Computed values

bare tungsten(110), Mo(CO)6 adsorbed on a full inhibitor layer of (dimethylamino)dimethyl(octyl)silane (bound by SiMe2(nOct)(NMe2) → SiC11H26N* + CH3*; 1.3 per nm²), cell footprint 1.48 nm² by transition-state theory on rev-vdW-DF2//r2SCAN+rVV10 (remark: not checked against measurements; it binds more strongly between the inhibitors; with estimated vibrations) → Arrhenius activation energy E_a,des for desorption of the intact molecule, T = 250 °C 0.45 eV, log10(k_des/s⁻¹) for molecular desorption at 150 °C 11.0, log10(k_des/s⁻¹) for molecular desorption at 250 °C 12.1, log10(k_des/s⁻¹) for molecular desorption at 350 °C 12.8
amorphous HfO₂ with 6.7 OH/nm², GaCl3 adsorbed on a full inhibitor layer of (dimethylamino)trimethylsilane (bound by SiMe3(NMe2) + H* → SiC3H9* + C2H7N; 2.5 per nm²), cell footprint 1.19 nm² by transition-state theory on rev-vdW-DF2//r2SCAN+rVV10 (remark: not checked against measurements; one patch of a glass that a learned potential made; with estimated vibrations) → Arrhenius activation energy E_a,des for desorption of the intact molecule, T = 250 °C 1.49 eV, log10(k_des/s⁻¹) for molecular desorption at 150 °C 0.4, log10(k_des/s⁻¹) for molecular desorption at 250 °C 3.8, log10(k_des/s⁻¹) for molecular desorption at 350 °C 6.1
amorphous SiO₂ with 4.1 OH/nm², (ethylcyclopentadienyl)(pyrrolyl)ruthenium adsorbed on a full inhibitor layer of (dimethylamino)trimethylsilane (bound by SiMe3(NMe2) + H* → SiC3H9* + C2H7N; 2.8 per nm²), less one molecule per cell,, cell footprint 1.45 nm² by transition-state theory on optB88-vdW//r2SCAN+rVV10 (remark: not checked against measurements; one patch of a glass that a learned potential made; the slab has a lower form; with estimated vibrations) → Arrhenius activation energy E_a,des for desorption of the intact molecule, T = 250 °C 0.85 eV, log10(k_des/s⁻¹) for molecular desorption at 150 °C 7.8, log10(k_des/s⁻¹) for molecular desorption at 250 °C 9.7, log10(k_des/s⁻¹) for molecular desorption at 350 °C 11.0
bare Ru(0001), bis(ethylcyclopentadienyl)ruthenium adsorbed on a full inhibitor layer of (3-aminopropyl)triethoxysilane (bound by APTES → SiC9H22NO3* + ½ H2; 1.3 per nm²), less one molecule per cell,, 1.57 nm² cell by transition-state theory on rev-vdW-DF2//r2SCAN+rVV10 (remark: not checked against measurements; with estimated vibrations) → Arrhenius activation energy E_a,des for desorption of the intact molecule, T = 250 °C 1.67 eV, log10(k_des/s⁻¹) for molecular desorption at 150 °C -1.4, log10(k_des/s⁻¹) for molecular desorption at 250 °C 2.4, log10(k_des/s⁻¹) for molecular desorption at 350 °C 5.0
pristine (100) surface of TiN, tricarbonyl(cycloheptatriene)molybdenum adsorbed on a full inhibitor layer of acetylacetone (enol) (bound by Hacac → C5H7O2* + ½ H2; 3.4 per nm²), cell footprint 1.78 nm² by transition-state theory on r2SCAN+rVV10 (remark: not checked against measurements; its electronic state is in doubt; with estimated vibrations) → Arrhenius activation energy E_a,des for desorption of the intact molecule, T = 250 °C 0.51 eV, log10(A_des / s⁻¹) for molecular desorption at 250 °C 17.9, log10(k_des/s⁻¹) for molecular desorption at 150 °C 11.8, log10(k_des/s⁻¹) for molecular desorption at 250 °C 13.0